- orthorhombic BeSiN<sub>2</sub>: DFT-r2SCAN formation enthalpy -1.40 eV per atom
- cesium cadmium tin bromide (Cs<sub>2</sub>CdSnBr<sub>6</sub>) in Fm-3m: BEEF-vdW formation enthalpy -1.45 eV per atom
- Sr2PdH4 in I4/mmm: DFT-HSE06 formation enthalpy -0.62 eV per atom
- magnesium mercury selenide (Mg<sub>3</sub>HgSe<sub>4</sub>) in Pm-3m: DFT-HSE06 formation enthalpy -1.05 eV per atom
- rhenium aluminum silicide (ReAlSi) in I4mm: SOGGA formation enthalpy -0.56 eV per atom
- Ba1 F6 Si1 in Fm-3m: vdW-DF-cx formation enthalpy -3.52 eV per atom [observed: Ba1 F6 Si1 (R-3m): formation enthalpy -2952 kJ/mol]
- intermetallic AuAgIn<sub>4</sub> in P4/mmm: SevenNet-l3i5 (machine-learned potential) formation enthalpy -0.14 eV per atom
- B2 In1 Nb4 P1 in P-6m2: DFT-r2SCAN formation enthalpy -0.71 eV per atom